Crystal & Case & Theory & Remark & Energy change on dopant segregation from the middle of the slab (negative if energetically preferred) [eV per N] \\
\hline
substrate-free ultrathin film of anatase-type TiO2 (parent space group I41/amd, (101) orientation, 6 cation layers) & 2×1 cell, bare, doped with 1 N for O and 1 F for O per 39 Å² cell, dopants in the second cation layer & r2SCAN+rVV10 & this method missed its lab check & -0.018 \\
a free-standing (001) film of 6 cation layers cut from monoclinic (P21/c) ZrO2 & 2×1 cell, bare, doped with 1 N for O and 1 F for O per 54 Å² cell, dopants in the second cation layer & one-shot HSE06 on r2SCAN+rVV10 orbitals and geometries & the same calculation in r2SCAN+rVV10 missed its lab check & -0.081 \\
slab model of the monoclinic HfO2 (-111) surface (P21/c, free-standing, 6 cation layers) & bare, doped with 2 N for O and 1 O vacancy per 44 Å² cell, dopants in the second cation layer & LDA on r2SCAN+rVV10 geometries & the same calculation in r2SCAN+rVV10 missed its lab check; includes a move of the O vacancy to the surface & -0.521 \\
substrate-free Hf0.5Zr0.5O2 film with a thickness of 6 cation layers, cut parallel to the (010) plane of the polar Pca21 crystal & polar axis c, Hf and Zr in alternate planes, 2×1 cell, bare, doped with 2 N for O and 1 O vacancy per 53 Å² cell, dopants in the outermost cation layer & r2SCAN+rVV10 & this method missed its lab check; the doped film is only metastable with the dopants in the middle; includes a rearrangement of a face with the dopants in the middle & -0.134 \\